the gas-phase dissociative ionization e⁻ + InMe(nPr) → In(nPr)⁺ + CH3 + 2 e⁻ by B2GP-PLYP-D3(BJ)//ωB97X-D3(BJ) (remark: not checked against measurements) => thermodynamic threshold energy at 0 K 7.86 eV
β-silicon nitride, defect pair of a substitutional Ti impurity at the Si site and H at an interstitial site, charge +1, C1 symmetry, atom: the defect's H, with 1 N and 1 Ti as neighbours by DFT (r2SCAN) => valence angle ∠(N–H–Ti) 62 degrees, d(H···N) to the closest acceptor that N–H points towards 1.64 Å, D···A distance (N–H···N, nearest acceptor faced by the bond) 2.71 Å, N-H···N angle to the nearest acceptor that the N-H bond points toward 176 degrees